DFT results

Crystal	Theory	Remark	D_0 [eV]
the gas-phase dissociation SbFBr2 → SbFBr + Br	CCSD(T)//ωB97X-D3(BJ)	not checked against measurements	2.86
gas-phase dissociation RhCp(C2H4)(CO) → Rh(C2H4)(CO) + Cp	PBE0-D3(BJ)//ωB97X-D3(BJ)	not checked against measurements	3.51